First-principles data

Formula, System, Theory, Remark, Mean energy of the majority-spin Zr d level in the conduction band (above the valence band edge) [eV], Bottom of the majority-spin Zr d level in the conduction band (above the valence band edge) [eV], Top of the majority-spin Zr d level in the conduction band (above the valence band edge) [eV], Filling of the majority-spin Zr d level in the conduction band [%], Share on Zr of the majority-spin Zr d level in the conduction band [%]
"GaAs:Zr (F-43m, N_Zr = 3.4×10²⁰ cm⁻³, 1.56% of Ga sites)", "periodic charge-neutral doping, pristine r2SCAN lattice constants, SOC not included", TASK on r2SCAN geometries, not checked against measurements, 2.53, 2.32, 2.67, 0.0, 32